r²SCAN run on FeMn3O7 in R-3 finished: magnetic moment = 0.5 Bohr magnetons per atom
HSE06@PBE run on monoclinic B4As3Sb in Cm, biaxial ε∥ = -3%, (001) plane finished: calculated direct gap Eg,dir = 2.010 eV
GFN1-xTB (tight binding) run on rhombohedral B5N4P in R3m, biaxial ε∥ = -4.5%, (0001) plane finished: V/N = 7 Å³/atom
EAM (force field) run on tetragonal NiAl5 in P4/mmm finished: V/N = 16 Å³/atom